DFT results

PBEsol's bands and phonons, by Fröhlich's formula gives BeNH [P4/nmm, no. 129] a dimensionless Fröhlich electron–phonon coupling for the carrier type with the stronger coupling of 1.3.

PBEsol's bands and phonons, by Fröhlich's formula gives NaZrReH$_6$ [F$\bar{4}$3m, no. 216] a dimensionless Fröhlich electron–phonon coupling for the carrier type with the stronger coupling of 1.9.

PBEsol's bands and phonons, by Fröhlich's formula gives LiScSe$_2$ [P3m1, no. 156] a dimensionless Fröhlich electron–phonon coupling for the carrier type with the stronger coupling of 1.5.